wurtzite gallium nitride (space group #186), Fe–As defect pair (Fe(Ga)–As(N)), charge +1, spin 2, about C3v symmetry, nucleus: Ga with 4 N at 1.94 to 1.95 Å, 3.25 Å from the atom with the most spin, mean of 6 alike / hybrid DFT (HSE06) (remark: may be spin-contaminated; the isotropic part lacks core polarization) / isotropic hyperfine parameter a(⁶⁹Ga): 10.3 MHz / Ga-69 dipolar hyperfine constant A_dip (A∥ = A_iso + 2A_dip): 1.45 MHz